Simulation summary

- tetragonal Fe2Co3Pd3 [P-4m2]: PBEsol+DMFT long-time d-shell moment in the paramagnet (maximum over sites) 2.812 Bohr magnetons, largest equal-time local magnetic moment of any d shell 2.947 Bohr magnetons
- orthorhombic CuGeO3 [Pmma]: PBEsol+DMFT long-time d-shell moment in the paramagnet (maximum over sites) 0.864 Bohr magnetons, largest equal-time local magnetic moment of any d shell 0.941 Bohr magnetons
- LaRu2B2, (010) film, about 9 Å thick, with Y for the outermost La: PBEsol+DMFT long-time d-shell moment in the paramagnet (maximum over sites) 0.134 Bohr magnetons, largest equal-time local magnetic moment of any d shell 1.515 Bohr magnetons, quasiparticle mass renormalization 1.127
- orthorhombic FeRuCo6Ni6 [Amm2]: PBEsol+DMFT long-time d-shell moment in the paramagnet (maximum over sites) 1.967 Bohr magnetons, largest equal-time local magnetic moment of any d shell 2.481 Bohr magnetons
- cubic perovskite SrFeO3 [Pm-3m], In substituting for Fe, 1 in 7: PBEsol+DMFT long-time d-shell moment in the paramagnet (maximum over sites) 3.588 Bohr magnetons, largest equal-time local magnetic moment of any d shell 3.765 Bohr magnetons
- CrCdO6I [P312], neutral O vacancy, 27-atom cell: PBEsol+DMFT (remark: not the ground state) long-time d-shell moment in the paramagnet (maximum over sites) 2.899 Bohr magnetons, largest equal-time local magnetic moment of any d shell 3.058 Bohr magnetons
- rhombohedral CrTi2NbN4 [R3m]: PBEsol+DMFT long-time d-shell moment in the paramagnet (maximum over sites) 2.406 Bohr magnetons, largest equal-time local magnetic moment of any d shell 2.753 Bohr magnetons
- Co3Ga2Sn2 [C2/m]: PBEsol+DMFT long-time d-shell moment in the paramagnet (maximum over sites) 0.290 Bohr magnetons, largest equal-time local magnetic moment of any d shell 1.373 Bohr magnetons, quasiparticle mass renormalization 1.531
- VCl3 [P-31m]: PBEsol+DMFT long-time d-shell moment in the paramagnet (maximum over sites) 2.018 Bohr magnetons, largest equal-time local magnetic moment of any d shell 2.246 Bohr magnetons
- monoclinic HfZr2NbN4 [P2/m]: PBEsol+DMFT long-time d-shell moment in the paramagnet (maximum over sites) 0.169 Bohr magnetons, largest equal-time local magnetic moment of any d shell 1.618 Bohr magnetons
- TiNi6Ge [P4/mmm], neutral Ge-on-Ti antisite, 32-atom cell: PBEsol+DMFT long-time d-shell moment in the paramagnet (maximum over sites) 0.067 Bohr magnetons, largest equal-time local magnetic moment of any d shell 1.597 Bohr magnetons
- RbVBr3, (10-10) surface slab, ~13 Å thick, outermost Rb replaced by Na: PBEsol+DMFT long-time d-shell moment in the paramagnet (maximum over sites) 2.955 Bohr magnetons, largest equal-time local magnetic moment of any d shell 3.047 Bohr magnetons
- CrIr5, (10-10) film, about 12 Å thick ({11-20} on the underlying hexagonal axes): PBEsol+DMFT long-time d-shell moment in the paramagnet (maximum over sites) 0.951 Bohr magnetons, largest equal-time local magnetic moment of any d shell 2.265 Bohr magnetons, quasiparticle mass renormalization 1.232
- monoclinic NiFe2Se4(001) slab [C2/m], slab thickness = 10.4 Å: PBEsol+DMFT long-time d-shell moment in the paramagnet (maximum over sites) 2.616 Bohr magnetons, largest equal-time local magnetic moment of any d shell 2.858 Bohr magnetons
- tetragonal Fe5Co3 [P4/mmm]: PBEsol+DMFT long-time d-shell moment in the paramagnet (maximum over sites) 2.159 Bohr magnetons, largest equal-time local magnetic moment of any d shell 2.530 Bohr magnetons
- cubic Ca2RuH6 [Fm-3m]: PBEsol+DMFT long-time d-shell moment in the paramagnet (maximum over sites) 0.000 Bohr magnetons, largest equal-time local magnetic moment of any d shell 1.194 Bohr magnetons
- cubic VCo7 [Fm-3m]: PBEsol+DMFT long-time d-shell moment in the paramagnet (maximum over sites) 0.741 Bohr magnetons, largest equal-time local magnetic moment of any d shell 1.894 Bohr magnetons
- hexagonal Mg2MnNi3 [P63/mmc]: PBEsol+DMFT long-time d-shell moment in the paramagnet (maximum over sites) 3.133 Bohr magnetons, largest equal-time local magnetic moment of any d shell 3.352 Bohr magnetons
- TiCrN [P4/nmm], (100) surface, 5.9 Å film: PBEsol+DMFT long-time d-shell moment in the paramagnet (maximum over sites) 1.640 Bohr magnetons, largest equal-time local magnetic moment of any d shell 2.584 Bohr magnetons, quasiparticle mass renormalization 2.151
- tetragonal MnCo4Ni4 [I4/mmm]: PBEsol+DMFT long-time d-shell moment in the paramagnet (maximum over sites) 3.152 Bohr magnetons, largest equal-time local magnetic moment of any d shell 3.420 Bohr magnetons
- hexagonal LaCo [P63/mmc], iridium-for-cobalt substitution, 1 in every 16 substituted: PBEsol+DMFT long-time d-shell moment in the paramagnet (maximum over sites) 0.504 Bohr magnetons, largest equal-time local magnetic moment of any d shell 1.483 Bohr magnetons
- tetragonal RhPdGa [I4mm]: PBEsol+DMFT long-time d-shell moment in the paramagnet (maximum over sites) 0.079 Bohr magnetons, largest equal-time local magnetic moment of any d shell 1.199 Bohr magnetons, quasiparticle mass renormalization 1.141
- cubic CsRbMnI6 [F-43m]: PBEsol+DMFT long-time d-shell moment in the paramagnet (maximum over sites) 3.768 Bohr magnetons, largest equal-time local magnetic moment of any d shell 3.934 Bohr magnetons
- cubic NiAl7 [Fm-3m], cobalt-for-nickel substitution, 1 in every 4 substituted: PBEsol+DMFT long-time d-shell moment in the paramagnet (maximum over sites) 0.177 Bohr magnetons, largest equal-time local magnetic moment of any d shell 1.399 Bohr magnetons
- trigonal TiTaN [P3m1]: PBEsol+DMFT long-time d-shell moment in the paramagnet (maximum over sites) 0.056 Bohr magnetons, largest equal-time local magnetic moment of any d shell 1.487 Bohr magnetons
- HCrO2 [Pc]: PBEsol+DMFT long-time d-shell moment in the paramagnet (maximum over sites) 2.921 Bohr magnetons, largest equal-time local magnetic moment of any d shell 3.059 Bohr magnetons
- zircon-type LuVO4: PBEsol+DMFT long-time d-shell moment in the paramagnet (maximum over sites) 0.000 Bohr magnetons, largest equal-time local magnetic moment of any d shell 1.475 Bohr magnetons
- L12 PtNi3, scandium-for-platinum substitution, 1 in every 8 substituted: PBEsol+DMFT long-time d-shell moment in the paramagnet (maximum over sites) 0.295 Bohr magnetons, largest equal-time local magnetic moment of any d shell 1.049 Bohr magnetons
- rhombohedral ScBiRu2O6 [R3], magnesium-for-scandium substitution, 1 in every 4 substituted: PBEsol+DMFT long-time d-shell moment in the paramagnet (maximum over sites) 0.682 Bohr magnetons, largest equal-time local magnetic moment of any d shell 1.460 Bohr magnetons
- ZrVO4 [C2/m]: PBEsol+DMFT long-time d-shell moment in the paramagnet (maximum over sites) 1.002 Bohr magnetons, largest equal-time local magnetic moment of any d shell 1.566 Bohr magnetons
- TiS [P63/mmc], Se substituting for S, 12.5% Se: PBEsol+DMFT long-time d-shell moment in the paramagnet (maximum over sites) 0.236 Bohr magnetons, largest equal-time local magnetic moment of any d shell 1.629 Bohr magnetons
- Mn2CrGeS6 [R3], neutral Ge interstitial, 30-atom cell: PBEsol+DMFT long-time d-shell moment in the paramagnet (maximum over sites) 2.900 Bohr magnetons, largest equal-time local magnetic moment of any d shell 3.193 Bohr magnetons